Simulation summary

HISS run on C on Si's site near the interface of nitrided SiO2 on 4H-SiC(11-20), 0.9 Å into the 4H-SiC from interface 2, at a site bonded to 1 C + 2 N + 1 O (remark: one site in one model; shallow levels aren't counted) finished: stable charge state at the VBM of 4H-SiC = 1 e, most stable charge state when EF lies at the CBM of 4H-SiC = 0.00 e